First-principles data

At the PET-OMat-S (machine-learned potential) level, Ti3Pt3PbSi2 (No. 44) shows a lowest optical phonon frequency at Γ (imaginary shown as negative) of 87.51 cm-1, an average κL at 300 K of 12.11 W/m-K and a direction-averaged lattice contribution to the thermal conductivity at 300 K with every element isotopically pure of 12.26 W/m-K.